| Formula | Space group | Case | Functional | Remark | Change in cell volume induced by one extra hydrogen atom [Å^3] | Δμ_tot of the cell upon incorporation of a single H atom [μB] |
|---|---|---|---|---|---|---|
| Pt5Cu3 | R-3m | interstitial H | r²SCAN | - | 3.3 | 0.00 |
| tetragonal ZnBeGe2N4 | I-4, no. 82 | H_{i} center | r²SCAN | - | 10.4 | 0.00 |
| monoclinic Ca2Nd2FeNb3O14 | P2/c, no. 13 | H_{i} center | r²SCAN | 4f moments left out | 6.8 | 0.04 |
| half-Heusler GdPdBi | - | H_{i} center | r²SCAN | - | 2.2 | 0.01 |